Computed values

- trigonal Gd2 O2 Se1 [P-3m1]: r2SCAN with the gap of HSE06, with independent particles Im(ñ) of the film at 365 nm 0.00, film refractive index at 365 nm 2.53
- L12 Ag3In: DFT (r2SCAN) electron-phonon resistivity at 300 K 5.7 μΩ cm
- La2Rh3Bi2 [I213]: r2SCAN+rVV10 atomic volume 24.2 Å^3/atom
- Heusler Ni2MnGe [Fm-3m], (211) surface: DFT (r2SCAN) electron work function 4.39 eV
- bixbyite Lu2O3: DFT (r2SCAN) splitting between the lowest and next conduction bands at the conduction band minimum 0.99 eV, minimum splitting between the top two valence bands near the VBM 0.00 eV, hole effective mass in the lightest direction 3.72 m_e, largest principal effective mass of holes 3.72 m_e, splitting between the spin-up and spin-down valence band maxima 0.00 eV, energy separation to the next band at the valence band maximum 0.00 eV
- pyrite-type CdSe2 [Pa-3]: DFT (r2SCAN) lattice contribution to the thermal conductivity at room temperature, maximized over direction (Boltzmann equation, r2SCAN functional) 1.55 W m⁻¹ K⁻¹
- tetragonal Ge1 Se2 [I-42d]: Boltzmann equation in r2SCAN coherence fraction κC/(κP + κC) at room temperature from r2SCAN BTE calculations 1.83 %, lattice thermal conductivity anisotropy ratio κ_max/κ_min at room temperature (BTE, r2SCAN) 1.34, smallest principal value of the lattice thermal conductivity tensor at room temperature from the Boltzmann transport equation with r²SCAN 3.42 W m⁻¹ K⁻¹, mean ratio of phonon line width to phonon frequency at room temperature (DFT-BTE, r2SCAN) 0.91 %, directionally averaged lattice thermal conductivity κL at room temperature from the r2SCAN phonon BTE 3.80 W m⁻¹ K⁻¹
- TlPm2I2 [R-3m]: rev-vdW-DF2 heat of formation -0.97 eV/atom
- Zr2Al3 [Fdd2]: DFT (r2SCAN) bulk elastic modulus 115 GPa
- tetragonal Al3 Ru1 Sc4 [P4/mmm]: DFT (r2SCAN) bulk elastic modulus 95 GPa
- rhombohedral Au1 Cr1 Se2 [R3m]: DFT (r2SCAN) D_calc 8.06 g/cm^3, energy relative to competing phases 125 meV per atom, cohesive energy per atom 3.43 eV/atom
- triclinic Ge1 Li2 O4 Rb2 [P-1]: r2SCAN+rVV10 shear modulus of elasticity 26 GPa, Young's modulus 66 GPa
- monoclinic C2 N3 Sc8 [C2/m]: DFT (r2SCAN) atomic volume 15.1 Å^3/atom
- V2CAs MAX phase: DFT (r2SCAN) ρph(300 K) along the best-conducting direction (r2SCAN) 22.08 μΩ cm
- (0001) trigonal Ca1 Cd1 S1 Se1 surface [P3m1]: r2SCAN+rVV10 surface energy 0.47 J/m^2
- rhombohedral La2 Mg1 Mn1 O6 [R-3], start: r²SCAN: DFT (r2SCAN) starting DFT (r2SCAN) gap for G0W0 2.95 eV